First-principles data

r2SCAN gives the 193Ir Mössbauer spectrum of LaIr2Ge2 (lanthanum iridium germanide) (I4/mmm, No. 139) a quadrupole splitting (Ir) of -1.03 mm/s, a field gradient Vzz (Ir) of -6.70 ×10²¹ V/m² and a field gradient's asymmetry (Ir) of 0.00.
r2SCAN gives Sc4CoIr2Zn (R-3m) a mean spins by Hirshfeld partitioning (Co) of 1.35 μB.
r2SCAN with HSE06 band edges predicts that substitutional chlorine on the oxygen site in Nb2O14S3 (Pna2_1, No. 33) (4a position with (x, y, z) = (0.12, 0.65, 0.23)) has a classical barrier to nonradiative capture (hole capture at charge 0) of 2.36 eV.
HSE06 gives LiBa3Mo2O9 (lithium barium molybdenum oxide) (P-3m1, No. 164) a sizes of the largest moments within atomic spheres (Mo) of 0.38 μB.
r2SCAN predicts that Ca3Pd3Au (Cmcm) has a field gradient Vzz (Au) of 28.3 ×10²¹ V/m², a field gradient's asymmetry (Au) of 0.41, a quadrupole coupling size (Au) of 374 MHz and a highest NQR line (Au) of 192 MHz.
r2SCAN gives CrMnFeGe (chromium manganese iron germanide) (I-4m2, No. 119) a volume of 13.5 Å³ per atom.
r2SCAN + SOC gives vanadium diantimonide (I4/mcm, No. 140) a magnetic anisotropy constant of -0.10 MJ/m³ and a magnetic anisotropy energy of -0.040 meV per magnetic atom.
r2SCAN+U predicts that RbHg2UI6 (rubidium mercury uranium iodide) (R-3, No. 148) has a quadrupole coupling size (Hg) of 24.4 MHz and a highest NQR line (Hg) of 12.2 MHz.
r2SCAN shifted to the HSE06 gap gives RbLiCuF6 (rubidium lithium copper fluoride) (Imma, No. 74) a direct absorption at 589 nm of 30 per μm.
r2SCAN gives the 197Au Mössbauer spectrum of Hf4AuZn3 (Pmm2) a quadrupole splitting (Au) of 4.27 mm/s, a field gradient Vzz (Au) of 40.2 ×10²¹ V/m² and a field gradient's asymmetry (Au) of 0.08.
r2SCAN gives Y3Au2Zn9 (Immm) a field gradient Vzz (Au) of -15.1 ×10²¹ V/m², a field gradient's asymmetry (Au) of 0.97, a quadrupole coupling size (Au) of 200 MHz and a highest NQR line (Au) of 115 MHz.
r2SCAN+rVV10 predicts that tetragonal niobium arsenide (001) covered by tetragonal Zr3Ge(100) has a contact potential of -1.04 eV.